When the (100) surface of Ge3Si (space group P-4m2) (ending in 2 Ge over GeSi, from the bulk band edges) is calculated with r2SCAN, the electron affinity is 4.25 eV.

When the Rb2NbF6 (0001) surface (space group P-3m1, trigonal) (Rb-terminated, with 3 F beneath, from the bulk band edges) is calculated with r2SCAN, the electron affinity is 2.06 eV.

We ran HSE06 on the (110) surface of CaCrO4 (space group I41/amd) (ending in 2 O over CaCr, from the bulk band edges) and found that its electron affinity is 5.01 eV.

We ran HSE06 on a (001) slab of parakeldyshite (Na2ZrSi2O7) (space group P-1, triclinic) (NaO-terminated, with SiO beneath, from the bulk band edges) and found that its electron affinity is -0.58 eV.

We ran HSE06 on the (001) surface of C14H10Li2O6 (space group P21/c) (ending in H over H, H and O, from the bulk band edges) and found that its electron affinity is 3.22 eV.

When a (011) slab of NaAlI4 (sodium aluminum iodide) (space group Pnma, orthorhombic) (I-terminated, with I and I beneath, from the bulk band edges) is calculated with r2SCAN+rVV10, the electron affinity is 2.59 eV.

We ran r2SCAN+rVV10 on the Mg2Cd2Te3Se (100) surface (space group C2, monoclinic) (terminated by Mg (out of MgCd), with TeSe, MgCd and 2 Te beneath, from the bulk band edges) and found that its electron affinity is 4.94 eV.

When the Sr2SiS4 (10-1) surface (space group P21/m, monoclinic) (Sr-terminated, with S beneath, from the bulk band edges) is calculated with r2SCAN, the electron affinity is 1.27 eV.

We ran HSE06 on a (100) slab of Sr3SiO5 (strontium oxyorthosilicate) (space group I4/mcm, tetragonal) (Sr-terminated, with 2 O beneath, from the bulk band edges) (remark: The ionisation energy lies outside the usual range, so it may be wrong) and found that its electron affinity is -3.17 eV.

We ran HSE06 on a (110) slab of Pb2ZrTiO6 (lead zirconate titanate 50/50) (space group P4mm, tetragonal) (ZrTiO4-terminated, with Pb2O2 beneath, from the bulk band edges) and found that its electron affinity is 2.18 eV.

When the MgNb3O8 (010) surface (space group Cm, monoclinic) (MgNb3O8-terminated, with MgNb3O8 beneath, from the bulk band edges) is calculated with r2SCAN, the electron affinity is 3.57 eV.

When ZnSe (F-43m) is measured, the electron affinity is 4.1 eV. We ran HSE06 on the 6H-zinc monoselenide (10-10) surface (ZnSe-terminated, with ZnSe beneath, from the bulk band edges) and found that its electron affinity is 4.12 eV.

When the SrNb8O14 (110) surface (space group Pbam, orthorhombic) (Sr2O2-terminated, with Nb beneath, from the bulk band edges) is calculated with r2SCAN, the electron affinity is 2.95 eV.

When the Ta2W2O11 (0001) surface (space group R-3m, rhombohedral) (O-terminated, with W beneath, from the bulk band edges) is calculated with HSE06, the electron affinity is 5.75 eV.

We ran HSE06 on a (101) slab of Li2SnF6 (lithium hexafluorostannate) (space group P42/mnm, tetragonal) (F-terminated, with Li beneath, from the bulk band edges) and found that its electron affinity is 3.10 eV.

When the Cu2B2SeS3 (11-1) surface (space group C2, monoclinic) (Se-terminated, with CuB beneath, from the bulk band edges) is calculated with HSE06, the electron affinity is 3.16 eV.

When the BiAsS3 (001) surface (space group Pnma, orthorhombic) (S-terminated, with Bi beneath, from the bulk band edges) is calculated with r2SCAN+rVV10, the electron affinity is 4.60 eV.

When the Sr(VO)2(AsO4)2 (011) surface (space group P212121, orthorhombic) (terminated by O3As (out of O5As), with O, As (out of OAs2) and O beneath, from the bulk band edges) is calculated with r2SCAN+U, the electron affinity is 4.87 eV.

When the LaB2O4Cl (010) surface (space group P-1, triclinic) (Cl-terminated, with La, O and O beneath, from the bulk band edges) is calculated with r2SCAN, the electron affinity is 2.75 eV.

We ran r2SCAN on the (010) surface of Sr2InAlS5 (space group Cmc21) (ending in half a plane of S over S, from the bulk band edges) and found that its electron affinity is 4.27 eV.

When a (001) slab of dmitryivanovite (calcium monoaluminate) (terminated by 2 O, with O beneath, from the bulk band edges) is calculated with HSE06, the electron affinity is 2.15 eV.

When the Li7NbO6 (11-26) surface (space group R3, rhombohedral) (terminated by 2 O, with Li4NbO beneath, from the bulk band edges) is calculated with HSE06, the electron affinity is 0.73 eV.

When a (001) slab of BiScO3 (bismuth scandium oxide) (space group C2/m, monoclinic) (O-terminated, with Bi beneath, from the bulk band edges) is calculated with HSE06, the electron affinity is 2.49 eV.

We ran HSE06 on the La2O(CN2)2 (20-1) surface (space group C2/c, monoclinic) (La-terminated, with N beneath, from the bulk band edges) and found that its electron affinity is 0.70 eV.